Calculated properties

DFT-r2SCAN run on monoclinic HfO2 in P21/c, monoclinic, Co_i center, charge state -1 finished: mean Bader charge on 2 Hf atoms at 2.7 Å from the defect centre = 2.51 e, mean net Bader charge of 2 oxygen atoms located 2.9 Å from the center of the defect (algebraically lower of 2 site types there) = -1.33 e, Bader charge of one O atom 2.9 Å from the defect center (higher value of the 2 types at that distance) = -1.29 e, Bader charge on a single Hf atom at 2.9 Å from the defect centre = 2.62 e, Bader charge on a single O atom at 3.0 Å from the defect centre = -1.35 e, Bader charge on a single O atom at 3.1 Å from the defect centre = -1.30 e